Computed values

PBEsol gives BaCuGe₂ (R3̄m) a formation enthalpy of -0.38 eV atom⁻¹.